Computed values

At the r2SCAN+rVV10 level, the band of the Si-O stretch of OH bonded to Ru and Si (one mode per cell) at the reacting site after the step O-H* + Ru(EtCp)(dmpd) → O-Ru(EtCp)* + Hdmpd (dmpd = 2,4-dimethylpentadienyl) on Q³ α-cristobalite SiO2(101) surface (4.9 SiOH nm⁻²) (in-plane cell area of 1.6 nm²) (remark: not checked against measurements; the product may have lower forms) shows an infrared band strength per cell for out-of-plane polarisation of 27 km/mol.